First-principles data

According to ωB97M(2)//PBE0-D3(BJ), the gas-phase reaction BeF2 → BeF + F (remark: not checked against measurements) has a bond dissociation enthalpy at 298 K of 679.2 kJ/mol.